First-principles data

At the r2SCAN+rVV10 level, a free-standing (001) slab of polar orthorhombic (Pca21) ZrO2 with 6 cation layers (polar along c, each face with 2 NH in place of 2 O per 27 Å² surface cell, polarity labels refer to the as-cut slab) (remark: not checked against measurements; the film left that phase as it relaxed, and what it became depends on the search) shows an excess stress per surface in the direction of the 5.06 Å cell edge (positive values tensile) of 0.45 N/m, a surface excess stress per side of the slab, at right angles to the 5.06 Å cell axis (negative if compressive) of 7.26 N/m and an absolute excess shear stress per surface along the 5.06 Å lattice vector of 3.52 N/m.